Calculated properties

YAG (Y3Al5O12) by DFT (r2SCAN) → DOS effective mass of electrons m_de 1.10 m₀, DOS effective mass m_d* for holes 5.41 m₀, minimum energy separation to the next conduction band for states near the CBM 0.24 eV, m*_e along the lightest axis 1.13 m₀, largest principal value of the conduction-band effective mass tensor 1.13 m₀, splitting between the spin-up and spin-down conduction band minima 0.00 eV